First-principles data

Within DFT-r2SCAN, Cr3CoAs4 (P2/m) is found to have a ħω_p of 3.41 eV, a root mean square (RMS) electron velocity on the Fermi surface of 4.21 ×10⁵ m/s, a resistivity–mean free path product (ρλ) of 19.9 ×10⁻¹⁶ Ω m², a plasma frequency along the direction where it is lowest of 3.18 eV, a largest principal value of ω_p of 3.61 eV and a ρλ along the most favorable axis of 17.1 ×10⁻¹⁶ Ω m².